Calculated properties

Compound & Space group & Theory & Result \\
\hline
Fe3Co & Cmcm & r2SCAN meta-GGA & average partial charge on iron by Bader partitioning 0.09 e; average partial charge on cobalt by Bader partitioning -0.26 e \\
YPtGa3 & I4mm & r2SCAN meta-GGA & average partial charge on yttrium by Bader partitioning 1.76 e; average partial charge on platinum by Bader partitioning -1.64 e; average partial charge on gallium by Bader partitioning -0.04 e \\
Ca$_{2}$LaO$_{6}$U & Pc, #7 & r²SCAN+U & average partial charge on calcium by Bader partitioning 1.59 e; average partial charge on lanthanum by Bader partitioning 2.12 e; average partial charge on uranium by Bader partitioning 2.75 e; average partial charge on oxygen by Bader partitioning -1.34 e \\
Hf$_{3}$MnN$_{8}$Sc$_{3}$ & R$\bar{3}$m, #166 & r2SCAN meta-GGA & average partial charge on manganese by Bader partitioning 1.59 e; average partial charge on scandium by Bader partitioning 1.87 e; average partial charge on hafnium by Bader partitioning 2.31 e; average partial charge on nitrogen by Bader partitioning -1.76 e \\
Pt$_{2}$Si$_{3}$Ti$_{3}$ & Cmcm, #63 & r2SCAN meta-GGA & average partial charge on titanium by Bader partitioning 1.38 e; average partial charge on platinum by Bader partitioning -1.95 e; average partial charge on silicon by Bader partitioning -0.08 e \\
Ca$_{2}$Pt$_{3}$Sb & R$\bar{3}$m, #166 & r2SCAN meta-GGA & average partial charge on calcium by Bader partitioning 1.40 e; average partial charge on platinum by Bader partitioning -0.99 e; average partial charge on antimony by Bader partitioning 0.17 e \\
Y2CuIn & P4/mmm & r2SCAN meta-GGA & average partial charge on yttrium by Bader partitioning 1.49 e; average partial charge on copper by Bader partitioning -1.58 e; average partial charge on indium by Bader partitioning -1.41 e \\
NiGe & P4/nmm & r2SCAN meta-GGA & average partial charge on nickel by Bader partitioning -0.12 e; average partial charge on germanium by Bader partitioning 0.12 e \\
Ag3FeV2O8 & C2/c & r²SCAN+U & average partial charge on silver by Bader partitioning 0.72 e; average partial charge on iron by Bader partitioning 2.00 e; average partial charge on vanadium by Bader partitioning 2.26 e; average partial charge on oxygen by Bader partitioning -1.09 e \\
GaLa$_{3}$Mg$_{2}$ & Cmmm, #65 & r2SCAN meta-GGA & average partial charge on lanthanum by Bader partitioning 0.86 e; average partial charge on magnesium by Bader partitioning -0.47 e; average partial charge on gallium by Bader partitioning -1.62 e \\
C5HN7 & P21/c & r²SCAN+rVV10 & average partial charge on carbon by Bader partitioning 0.97 e; average partial charge on hydrogen by Bader partitioning 0.56 e; average partial charge on nitrogen by Bader partitioning -0.77 e \\
CsTlHg2Se4 & I222 & r²SCAN+rVV10 & average partial charge on cesium by Bader partitioning 0.80 e; average partial charge on thallium by Bader partitioning 0.75 e; average partial charge on mercury by Bader partitioning 0.35 e; average partial charge on selenium by Bader partitioning -0.56 e \\